Computed values

formula & case & method & remark & result \\
\hline
bare W(110) surface & reaction WCl5 → WCl4* + Cl*, 1.13 nm² cell, gas at 10 Pa & transition-state theory on r2SCAN+rVV10 & this method missed its lab check on sticking probabilities; a lower, reacted state exists; an upper limit; no saddle was found & log10 of the reactive sticking probability at 250 °C 0.0 \\
dehydrated a-SiO2 (1.4 free OH nm⁻², strained and exposed Si) & reaction MoOCl4 → MoOCl3* + Cl*, 1.45 nm² cell, gas at 10 Pa & transition-state theory on rev-vdW-DF2//r2SCAN+rVV10 & this method missed its lab check on sticking probabilities; a higher saddle may lie on the way; an upper limit; no saddle was found; one patch of a glass that a learned potential made; the slab has a lower form & log10 of the reactive sticking probability at 250 °C 0.0 \\
Pt(CH2CHCH2)2 + Al(CH3)3 → Pt(CH2CHCH2)(CH3) + Al(CH2CHCH2)(CH3)2 (gas-phase ligand exchange) & - & transition-state theory with Eckart tunneling on ωB97M-V//ωB97X-D3(BJ) & not checked against measurements; in ωB97M-V at 300 °C it's limited by the products' separation, so only an upper bound & log10 P_rxn (per collision, T = 100 °C, high-pressure limit) -14.7; log10 P_rxn (per collision, T = 200 °C, high-pressure limit) -11.2; log10 P_rxn (per collision, T = 300 °C, high-pressure limit) -9.1; log10 P_rxn (per collision, T = 400 °C, high-pressure limit) -8.3 \\
bare TiN(100) & reaction [C6H13S]* + MoCl5 → Cl* + [C6H13S]MoCl4 at a full inhibitor layer of hexanethiol (bound by HexSH → C6H13S* + ½ H2; 5.6 per nm²), 1.78 nm² cell, gas at 10 Pa & transition-state theory on optB88-vdW//r2SCAN+rVV10 & not checked against measurements; a higher saddle may lie on the way; from a constrained structure, not a true saddle; with estimated vibrations & log10 of the reactive sticking probability at 400 °C -20.5 \\
gas-phase proton-transfer reaction SiH2Cl2 + HCOOH → SiHCl2OCHO + H2 & - & transition-state theory with Eckart tunneling on ωB97M-V//ωB97X-D3(BJ) & this method missed its lab check on rates & log10 P_rxn (per collision, T = 100 °C, high-pressure limit) -18.1; log10 P_rxn (per collision, T = 200 °C, high-pressure limit) -15.5; log10 P_rxn (per collision, T = 300 °C, high-pressure limit) -13.8; log10 P_rxn (per collision, T = 400 °C, high-pressure limit) -12.6 \\
reaction PtCl2(CO)2(g) + SiH4(g) → Pt(SiH3)Cl(CO)2(g) + HCl(g) & - & transition-state theory with Eckart tunneling on ωB97M-V//ωB97X-D3(BJ) & not checked against measurements & log10 P_rxn (per collision, T = 100 °C, high-pressure limit) -18.8; log10 P_rxn (per collision, T = 200 °C, high-pressure limit) -15.7; log10 P_rxn (per collision, T = 300 °C, high-pressure limit) -13.6; log10 P_rxn (per collision, T = 400 °C, high-pressure limit) -12.1 \\
hydroxylated monoclinic ZrO2(-111), with 4.5 bridging OH per nm² & reaction O-H* + Zr(NMe2)4 → O-Zr(NMe2)3* + HNMe2 (Zr(NMe2)4 = tetrakis(dimethylamido)zirconium) at a full inhibitor layer of (dimethylamino)trimethylsilane (bound by SiMe3(NMe2) + H* → SiC3H9* + C2H7N; 3.0 per nm²), 1.33 nm² cell, gas at 10 Pa & transition-state theory on optB88-vdW//r2SCAN+rVV10 & not checked against measurements; a higher saddle may lie on the way; no saddle was found; the products lie above the transition state; with estimated vibrations & log10 of the reactive sticking probability at 250 °C -38.8 \\
gas-phase oxidative addition RhCp + Si2H6 → Rh(SiH3)2Cp & - & transition-state theory with Eckart tunneling on ωB97M-V//ωB97X-D3(BJ) & this method missed its lab check on rates; in ωB97M-V at 300 °C it's limited by collisions, so only an upper bound; needs a change of spin, so may be far slower; overstated, as the saddle lies below the reactants; may be far slower at low pressure; a path in another spin may be far faster & log10 of the per-collision reaction probability at 100 °C for the triplet pathway in the high-pressure limit 0.0; log10 of the per-collision reaction probability at 200 °C for the triplet pathway in the high-pressure limit 0.0; log10 of the per-collision reaction probability at 300 °C for the triplet pathway in the high-pressure limit 0.0; log10 of the per-collision reaction probability at 400 °C for the triplet pathway in the high-pressure limit 0.0 \\
gas-phase abstraction from MoO2Br2 by atomic hydrogen to form MoO2Br and HBr & - & transition-state theory with Eckart tunneling on ωB97M-V//ωB97X-D3(BJ) & not checked against measurements; a far lower saddle may exist; another path may be far faster & log10 P_rxn (per collision, T = 100 °C, high-pressure limit) -6.6; log10 P_rxn (per collision, T = 200 °C, high-pressure limit) -5.7; log10 P_rxn (per collision, T = 300 °C, high-pressure limit) -5.1; log10 P_rxn (per collision, T = 400 °C, high-pressure limit) -4.6 \\
a-HfO2 with a surface OH coverage of 6.7 per nm² & reaction O-H* + Hf(OtBu)4 → O-Hf(OtBu)3* + tBuOH (Hf(OtBu)4 = tetrakis(tert-butoxo)hafnium) at a full inhibitor layer of bis(dimethylamino)dimethylsilane (bound by SiMe2(NMe2)2 + H* → SiC4H12N* + C2H7N; 1.7 per nm²), 1.19 nm² cell, gas at 10 Pa & transition-state theory on rev-vdW-DF2//r2SCAN+rVV10 & not checked against measurements; a higher saddle may lie on the way; a surface atom is drawn up, over an unknown barrier; an unconfirmed saddle; one patch of a glass that a learned potential made; with estimated vibrations & log10 of the reactive sticking probability at 250 °C -16.6 \\
a-Al2O3 with a surface OH coverage of 7.2 per nm² & reaction Mo(C6H6)2 → Mo(C6H6)* + C6H6 at a full inhibitor layer of acetic acid (bound by AcOH + OH* → C2H3O2* + H2O; 5.4 per nm²), less one molecule per cell,, 1.11 nm² cell, gas at 10 Pa & transition-state theory on optB88-vdW//r2SCAN+rVV10 & not checked against measurements; a lower path may exist; a structure isn't fully relaxed; an unconfirmed saddle; one patch of a glass that a learned potential made; the reference layer relaxed to a lower form; the slab has a lower form; with estimated vibrations & log10 of the reactive sticking probability at 250 °C -19.2 \\
pristine C54-TiSi2(001) & reaction SiMe3(NMe2) → C5H14NSi* + H* (by C-H scission; SiMe3(NMe2) = (dimethylamino)trimethylsilane), 1.57 nm² cell, gas at 10 Pa & transition-state theory on r2SCAN+rVV10 & this method missed its lab check on sticking probabilities; the slab has a lower form & log10 of the reactive sticking probability at 250 °C -3.9 \\
bare Mo(110) surface & reaction MoO2Cl2 → MoO2Cl* + Cl* at a full inhibitor layer of (diethylamino)trimethylsilane (bound by SiMe3(NEt2) → C4H10N* + SiC3H9*; 1.3 per nm²), less one molecule per cell,, 1.54 nm² cell, gas at 10 Pa & transition-state theory on rev-vdW-DF2//r2SCAN+rVV10 & not checked against measurements; an upper limit; with estimated vibrations & log10 of the reactive sticking probability at 400 °C 0.0 \\
bare Ru(0001) surface & reaction [C2H5S]* + HfCl4 → Cl* + [C2H5S]HfCl3 at a full inhibitor layer of diethyl disulfide (bound by Et2S2 → 2 C2H5S*; 2.5 per nm²), 1.57 nm² cell, gas at 10 Pa & transition-state theory on r2SCAN+rVV10 & not checked against measurements; no saddle was found; the products lie above the transition state; with estimated vibrations & log10 of the reactive sticking probability at 250 °C -10.3 \\
gas-phase reaction HfCl4 + SiH(NH2)3 → HfHCl3 + SiCl(NH2)3 & second reactant: a molecular model of a hydride on nitride; surface modeled: silicon nitride & transition-state theory with Eckart tunneling on ωB97M-V//ωB97X-D3(BJ) & not checked against measurements; in ωB97M-V at 300 °C it's limited by the products' separation, so only an upper bound; the pair has a much lower bound form, so the molecule may stay on the site instead; another of the model's groups binds in the highest saddle, which may lie too low; a lower saddle may exist; overstated, as the saddle lies below the reactants; the pair may be trapped as a complex & log10 P_rxn (per collision, T = 100 °C, high-pressure limit) -10.2; log10 P_rxn (per collision, T = 200 °C, high-pressure limit) -7.9; log10 P_rxn (per collision, T = 300 °C, high-pressure limit) -6.5; log10 P_rxn (per collision, T = 400 °C, high-pressure limit) -6.1 \\
AlN(0001) with 0.75 ML NH2 + 0.25 ML NH3 on the surface Al atoms & reaction N-H* + Hf(NO3)4 → N-Hf(NO3)3* + HNO3, 1.00 nm² cell, gas at 10 Pa & transition-state theory on rev-vdW-DF2//r2SCAN+rVV10 & this method missed its lab check on sticking probabilities; a higher saddle may lie on the way; an upper limit; the polar slab has an unscreened field & log10 of the reactive sticking probability at 250 °C -18.1 \\
a-TiO2 with a surface OH coverage of 4.1 per nm² & reaction [C4H9S]* + MoO2Cl2 → Cl* + [C4H9S]MoO2Cl at a full inhibitor layer of butanethiol (bound by BuSH + OH* → C4H9S* + H2O; 2.7 per nm²), 1.46 nm² cell, gas at 10 Pa & transition-state theory on rev-vdW-DF2//r2SCAN+rVV10 & not checked against measurements; no saddle was found; one patch of a glass that a learned potential made; the products lie above the transition state; with estimated vibrations & log10 of the reactive sticking probability at 400 °C 0.0 \\
MoF4 + CH3F abstraction channel of the gas-phase MoF5 + CH3 reaction & - & transition-state theory with Eckart tunneling on ωB97M-V//ωB97X-D3(BJ) & not checked against measurements & log10 P_rxn (per collision, T = 100 °C, high-pressure limit) -8.7; log10 P_rxn (per collision, T = 200 °C, high-pressure limit) -7.6; log10 P_rxn (per collision, T = 300 °C, high-pressure limit) -6.9; log10 P_rxn (per collision, T = 400 °C, high-pressure limit) -6.3 \\
the gas-phase reaction MoOF4 + cyclo[OSiH2OSiH2OSiH2OSiH2] → MoO(OSiH2OSiH2OSiH2OSiH2F)F3 & second reactant: a molecular model of a siloxane ring of four Si; surface modeled: silica & transition-state theory with Eckart tunneling on ωB97M-V//ωB97X-D3(BJ) (ωB97X-V for some structures) & not checked against measurements & log10 P_rxn (per collision, T = 100 °C, high-pressure limit) -8.4; log10 P_rxn (per collision, T = 200 °C, high-pressure limit) -7.8; log10 P_rxn (per collision, T = 300 °C, high-pressure limit) -7.4; log10 P_rxn (per collision, T = 400 °C, high-pressure limit) -7.1 \\
TaF5 + Al(CH3)3 → Ta(CH3)F4 + Al(CH3)2F (gas-phase ligand exchange) & - & transition-state theory with Eckart tunneling on ωB97M-V//ωB97X-D3(BJ) & not checked against measurements; in ωB97M-V at 300 °C it's limited by collisions, so only an upper bound; overstated, as the saddle lies below the reactants & log10 P_rxn (per collision, T = 100 °C, high-pressure limit) 0.0; log10 P_rxn (per collision, T = 200 °C, high-pressure limit) 0.0; log10 P_rxn (per collision, T = 300 °C, high-pressure limit) 0.0; log10 P_rxn (per collision, T = 400 °C, high-pressure limit) -0.1 \\
the gas-phase abstraction Ni(tmeda)Cl2 + H → Ni(tmeda)Cl + HCl & tmeda: tetramethylethylenediamine & transition-state theory with Eckart tunneling on ωB97M-V//ωB97X-D3(BJ) & not checked against measurements; in ωB97M-V at 300 °C it's limited by collisions, so only an upper bound; overstated, as the saddle lies below the reactants & log10 P_rxn (per collision, T = 100 °C, high-pressure limit) 0.0; log10 P_rxn (per collision, T = 200 °C, high-pressure limit) 0.0; log10 P_rxn (per collision, T = 300 °C, high-pressure limit) 0.0; log10 P_rxn (per collision, T = 400 °C, high-pressure limit) 0.0 \\
amorphous MoO3 with an OH density of 4.1 nm⁻², as a model of native Mo oxide & reaction [C4H9O3P]H* + HfCl4 → [C4H9O3P]HfCl3* + HCl at a full inhibitor layer of butylphosphonic acid (bound by BuPO3H2 + OH* → PC4H10O3* + H2O; 3.4 per nm²), 1.46 nm² cell, gas at 10 Pa & transition-state theory on rev-vdW-DF2//r2SCAN+rVV10 & not checked against measurements; from a constrained structure, not a true saddle; one patch of a glass that a learned potential made; with estimated vibrations & log10 of the reactive sticking probability at 250 °C 0.0 \\
gas-phase abstraction Rh(acac)(cod) + OH → Rh(cyclo[CH2CH2CHCHCH2CHCHCH])(acac) + H2O & acac: acetylacetonate, cod: 1,5-cyclooctadiene & transition-state theory with Eckart tunneling on ωB97M-V//ωB97X-D3(BJ) & not checked against measurements; overstated, as the saddle lies below the reactants & log10 P_rxn (per collision, T = 100 °C, high-pressure limit) -0.6; log10 P_rxn (per collision, T = 200 °C, high-pressure limit) -1.3; log10 P_rxn (per collision, T = 300 °C, high-pressure limit) -1.7; log10 P_rxn (per collision, T = 400 °C, high-pressure limit) -2.1 \\
PtCl2(CO)2 + SiH(CH3)3 → PtHCl(CO)2 + SiCl(CH3)3 (gas-phase ligand exchange) & - & transition-state theory with Eckart tunneling on ωB97M-V//ωB97X-D3(BJ) & not checked against measurements; a far lower saddle may exist & log10 P_rxn (per collision, T = 100 °C, high-pressure limit) -17.0; log10 P_rxn (per collision, T = 200 °C, high-pressure limit) -14.6; log10 P_rxn (per collision, T = 300 °C, high-pressure limit) -13.0; log10 P_rxn (per collision, T = 400 °C, high-pressure limit) -11.9 \\